Calculated properties

With LAK on r2SCAN geometries, we obtain for an O atom (bonded to 4 Zn at 1.96 to 2.01 Å) in low-density non-crystalline InGaZnO4 (mass density 5.53 g/cm³) (pristine, quenched model 6) (remark: such values missed their lab check; a learned potential made the glass) a ¹⁷O quadrupolar coupling constant C_Q of 1.49 MHz. Calculations on Be on Si's site in α-quartz SiO2 (P3221) (net spin 1 μB at charge +1 and 0 μB at charge 0) with HISS (remark: the same atoms are lower as another defect; the spin is unsure) yield a generalised configuration coordinate offset ΔQ between the +1 and 0 charge states of 2.50 amu^½ Å and a largest atomic displacement between the +1 and 0 charge states of 0.25 Å. With PBEsol, we obtain for the band of the O-H stretch of OH bonded to two Hf (the highest in wavenumber of 3 such; one mode per cell) on amorphous HfO2 with 6.7 OH/nm² (slab model with a cell area of 1.2 nm²) (remark: not checked against measurements; one small patch, and a learned potential made the glass) an IR band intensity per simulation cell (electric field along the surface normal) of 44 km/mol.